Calculated properties

BaLi2S2 (space group P-3m1) | DD-RSH-CAM with spin-orbit coupling | calculated band-gap energy 4.59 eV
Hg7CaSr8S16 (space group P-1) | HSEsol | calculated band-gap energy 2.81 eV
PdZnIn (space group Cmcm) | DFT-r2SCAN | calculated band-gap energy 0.00 eV
holmium gallium garnet (Ga5Ho3O12) | DFT-r2SCAN (remark: 4f levels left out) | calculated band-gap energy 4.24 eV
BaYCuTe3 (space group Cmcm) | an optimally tuned hybrid with spin-orbit coupling | calculated band-gap energy 1.26 eV
Zr2YN2 (space group Immm) | DFT-r2SCAN | calculated band-gap energy 0.00 eV
Ba4LiSb3O12 (space group Im-3m) | DFT-HSE06 | calculated band-gap energy 3.53 eV
Mo3Nd2O12 (space group C2/c) | DFT-HSE06 (remark: 4f levels left out) | calculated band-gap energy 4.97 eV
Mg2GeSiN4 (space group Pmn21) | DFT-HSE06 | calculated band-gap energy 3.96 eV
Y8MnSc7O24 (space group P-1) | r²SCAN0 | calculated band-gap energy 3.96 eV
distorted infinite-layer FeCaO2 | DFT-HSE06 | calculated band-gap energy 2.42 eV
Pb3Sr9O2 (space group P-3m1) | DFT-HSE06 | calculated band-gap energy 0.33 eV
GdBr2Cl (space group C2/m) | DFT-HSE06 | calculated band-gap energy 5.00 eV
AgBaP (space group P63/mmc) | DFT-HSE06 | calculated band-gap energy 0.77 eV
Sn5S6 (space group C2/m) | HSE06+D3 | calculated band-gap energy 0.00 eV
Mg8Hg7ZnO16 (space group C2/m) | B3LYP | calculated band-gap energy 3.82 eV
W12Sc7NiO48 (space group P1) | DFT-HSE06 | calculated band-gap energy 2.21 eV
Ag2S3 (space group Fdd2) | DFT-HSE06 | calculated band-gap energy 1.97 eV
stannite ZnCu2GeS4 (space group I-42m) | DFT-HSE06 | calculated band-gap energy 1.63 eV; vs experiment: band gap 2.25 eV (stannite, 300 K, direct)
chalcopyrite SnMgSb2 | DFT-HSE06 | calculated band-gap energy 0.98 eV
YRbTe2 (space group P63/mmc) | DFT-HSE06 | calculated band-gap energy 2.04 eV
Al3Ca3N5 (space group P-1) | DFT-HSE06 | calculated band-gap energy 3.85 eV
KTlGeTe5 (space group I4/mcm) | DFT-HSE06 | calculated band-gap energy 0.33 eV
CsAlO2 (space group Fd-3m) | DD-RSH-CAM with spin-orbit coupling | calculated band-gap energy 8.21 eV